Simulation summary

compound	space group	method	result	lab value
InCuIBr$_3$	P1	r2SCAN+rVV10 shifted to the HSE06 gap	refractive index at long wavelengths 2.03; electronic permittivity 4.14; refractive index at 589 nm 2.14; birefringence at long wavelengths 0.076; birefringence at 589 nm 0.106; onset of direct absorption at 1 per μm 2.62 eV	-
NaKRbBP$_2$	C2/m	r2SCAN+rVV10 shifted to the HSE06 gap	refractive index at long wavelengths 2.17; electronic permittivity 4.73; refractive index at 589 nm 2.41; birefringence at long wavelengths 0.424; birefringence at 589 nm 0.650; Abbe number 5.4	-
Sn$_2$PoSe$_6$	C2/m	r2SCAN+rVV10 shifted to the HSE06 gap	refractive index at long wavelengths 3.40; electronic permittivity 11.5; refractive index at 589 nm 4.41; birefringence at long wavelengths 0.323; birefringence at 589 nm 0.805; onset of direct absorption at 1 per μm 1.77 eV	-
InAgTl$_2$F$_6$	Fm$\bar{3}$m	r2SCAN shifted to the HSE06 gap	refractive index at long wavelengths 1.74; electronic permittivity 3.03; refractive index at 589 nm 1.77; Abbe number 33; onset of direct absorption at 1 per μm 4.49 eV; computed onset above band gap 0.61 eV	-
PdMgF$_4$	Cmmm	r2SCAN shifted to the HSE06 gap	refractive index at long wavelengths 1.56; electronic permittivity 2.45; refractive index at 589 nm 1.59; birefringence at long wavelengths 0.039; birefringence at 589 nm 0.050; Abbe number 36	-
TcFr$_3$O$_4$	Pmn2$_1$	r2SCAN+rVV10 shifted to the HSE06 gap	refractive index at long wavelengths 1.86; electronic permittivity 3.47; refractive index at 589 nm 1.96; birefringence at long wavelengths 0.016; birefringence at 589 nm 0.033; onset of direct absorption at 1 per μm 1.90 eV	-
PbAs$_2$F$_{12}$	P$\bar{4}$m2	r2SCAN shifted to the HSE06 gap + spin-orbit coupling	refractive index at long wavelengths 1.48; electronic permittivity 2.20; refractive index at 589 nm 1.49; birefringence at long wavelengths 0.002; birefringence at 589 nm 0.002; Abbe number 61	-
TiLa$_2$CaO$_6$	R$\bar{3}$	r2SCAN shifted to the HSE06 gap	refractive index at long wavelengths 2.09; electronic permittivity 4.35; refractive index at 589 nm 2.13; birefringence at long wavelengths 0.055; birefringence at 589 nm 0.057; Abbe number 32	-
monoclinic SrMn(SeO3)2	P21/c	r2SCAN+U shifted to the HSE06 gap	refractive index at long wavelengths 1.79; electronic permittivity 3.19; refractive index at 589 nm 1.82; birefringence at long wavelengths 0.014; birefringence at 589 nm 0.015; Abbe number 37	-
GdTeI	Pmmn	r2SCAN+rVV10 shifted to the HSE06 gap	refractive index at long wavelengths 2.50; electronic permittivity 6.25; refractive index at 589 nm 2.82; birefringence at long wavelengths 0.231; birefringence at 589 nm 0.451; onset of direct absorption at 1 per μm 2.46 eV	-
BaAl4Te7	Pc	r2SCAN+rVV10 shifted to the HSE06 gap	refractive index at long wavelengths 2.64; electronic permittivity 6.98; refractive index at 589 nm 2.89; birefringence at long wavelengths 0.041; birefringence at 589 nm 0.056; onset of direct absorption at 1 per μm 2.69 eV	-
C$_7$H$_6$O$_2$S$_5$	P2$_1$	r2SCAN+rVV10 shifted to the HSE06 gap	refractive index at long wavelengths 2.03; electronic permittivity 4.11; refractive index at 589 nm 2.15; birefringence at long wavelengths 0.096; birefringence at 589 nm 0.144; Abbe number 7.4	-
LiMg$_3$P$_3$O$_{11}$	Pnma	r2SCAN shifted to the HSE06 gap	refractive index at long wavelengths 1.57; electronic permittivity 2.48; refractive index at 589 nm 1.58; birefringence at long wavelengths 0.001; birefringence at 589 nm 0.001; Abbe number 89	-
Nb3SeI3Cl4	P3m1	r2SCAN+rVV10 shifted to the HSE06 gap	refractive index at long wavelengths 2.75; electronic permittivity 7.56; refractive index at 589 nm 2.91; birefringence at long wavelengths 0.531; birefringence at 589 nm 0.283; onset of direct absorption at 1 per μm 1.65 eV	-
orthorhombic C6H5AgN2O2S	P2_12_12_1	r2SCAN+rVV10 shifted to the HSE06 gap	refractive index at long wavelengths 1.89; electronic permittivity 3.59; refractive index at 589 nm 1.95; birefringence at long wavelengths 0.082; birefringence at 589 nm 0.107; Abbe number 19	-
NpFr$_3$F$_7$	Cm	r2SCAN shifted to the HSE06 gap	refractive index at long wavelengths 1.50; electronic permittivity 2.24; refractive index at 589 nm 1.51; birefringence at long wavelengths 0.009; birefringence at 589 nm 0.009; Abbe number 80	-
MgPoB$_2$O$_6$	R$\bar{3}$	r2SCAN shifted to the HSE06 gap	refractive index at long wavelengths 2.00; electronic permittivity 4.01; refractive index at 589 nm 2.05; birefringence at long wavelengths 0.103; birefringence at 589 nm 0.115; Abbe number 28	-
Ca$_3$BaTe$_4$	P6$_3$/mmc	r2SCAN+rVV10 shifted to the HSE06 gap	refractive index at long wavelengths 2.42; electronic permittivity 5.84; refractive index at 589 nm 2.61; birefringence at long wavelengths 0.046; birefringence at 589 nm 0.082; onset of direct absorption at 1 per μm 3.07 eV	-
Zn2PI	I-42d	r2SCAN+rVV10 shifted to the HSE06 gap	refractive index at long wavelengths 2.52; electronic permittivity 6.38; refractive index at 589 nm 2.70; birefringence at long wavelengths 0.021; birefringence at 589 nm 0.028; Abbe number 11	-
PdCoLiO$_4$	Imma	r2SCAN+U shifted to the HSE06 gap	refractive index at long wavelengths 2.52; electronic permittivity 6.33; refractive index at 589 nm 2.71; birefringence at long wavelengths 0.121; birefringence at 589 nm 0.150; Abbe number 9.0	-
MgS	R3m	r2SCAN shifted to the HSE06 gap	refractive index at long wavelengths 1.97; electronic permittivity 3.87; refractive index at 589 nm 2.02; birefringence at long wavelengths 0.011; birefringence at 589 nm 0.014; Abbe number 25	MgS (B1, Fm-3m): refractive index 2.271 (at 589 nm); MgS (rock salt, Fm-3m): electronic permittivity 5.1
Pr2NCl3	Ibam	r2SCAN shifted to the HSE06 gap	refractive index at long wavelengths 2.04; electronic permittivity 4.15; refractive index at 589 nm 2.10; birefringence at long wavelengths 0.051; birefringence at 589 nm 0.061; Abbe number 25	-
FrMnCl3	P63/mmc	r2SCAN+U+rVV10 shifted to the HSE06 gap	refractive index at long wavelengths 1.76; electronic permittivity 3.08; refractive index at 589 nm 1.78; birefringence at long wavelengths 0.020; birefringence at 589 nm 0.022; Abbe number 44	-
antiperovskite Ca3BiN	Pm-3m	r2SCAN shifted to the HSE06 gap	refractive index at long wavelengths 3.00; electronic permittivity 8.99; refractive index at 589 nm 3.38; onset of direct absorption at 1 per μm 1.07 eV; computed onset above band gap 0.02 eV; onset of direct absorption at 10 per μm 2.21 eV	-
Cu$_2$Rb$_2$Si$_8$O$_{19}$	P2$_1$/m	r2SCAN shifted to the HSE06 gap	refractive index at long wavelengths 1.50; electronic permittivity 2.26; refractive index at 589 nm 1.51; birefringence at long wavelengths 0.049; birefringence at 589 nm 0.055; Abbe number 64	-
RbTlCdBr6	P312	r2SCAN+rVV10 shifted to the HSE06 gap	refractive index at long wavelengths 1.91; electronic permittivity 3.65; refractive index at 589 nm 2.01; birefringence at long wavelengths 0.029; birefringence at 589 nm 0.049; onset of direct absorption at 1 per μm 2.82 eV	-
RuAg$_2$Br$_4$F$_2$	C2/m	r2SCAN+rVV10 shifted to the HSE06 gap	refractive index at long wavelengths 2.32; electronic permittivity 5.39; refractive index at 589 nm 2.74; birefringence at long wavelengths 0.240; birefringence at 589 nm 0.578; onset of direct absorption at 1 per μm 2.12 eV	-
CoZnTe$_3$O$_8$	C2	r2SCAN+U shifted to the HSE06 gap	refractive index at long wavelengths 2.03; electronic permittivity 4.13; refractive index at 589 nm 2.09; birefringence at long wavelengths 0.130; birefringence at 589 nm 0.147; Abbe number 25	-
Ba$_2$SeS	R$\bar{3}$m	r2SCAN+rVV10 shifted to the HSE06 gap	refractive index at long wavelengths 2.15; electronic permittivity 4.60; refractive index at 589 nm 2.26; birefringence at long wavelengths 0.002; birefringence at 589 nm 0.001; Abbe number 12	-
C$_{15}$H$_{10}$BrFO	P$\bar{1}$	r2SCAN+rVV10 shifted to the HSE06 gap	refractive index at long wavelengths 1.90; electronic permittivity 3.62; refractive index at 589 nm 2.02; birefringence at long wavelengths 0.626; birefringence at 589 nm 0.821; onset of direct absorption at 1 per μm 3.11 eV	-
Pb$_2$PdSe$_2$O$_6$Cl$_2$	P2$_1$/c	r2SCAN shifted to the HSE06 gap	refractive index at long wavelengths 2.06; electronic permittivity 4.24; refractive index at 589 nm 2.13; birefringence at long wavelengths 0.072; birefringence at 589 nm 0.071; Abbe number 20	-
BaTiTeO6	P-31c	r2SCAN shifted to the HSE06 gap	refractive index at long wavelengths 1.90; electronic permittivity 3.60; refractive index at 589 nm 1.94; birefringence at long wavelengths 0.080; birefringence at 589 nm 0.090; Abbe number 32	-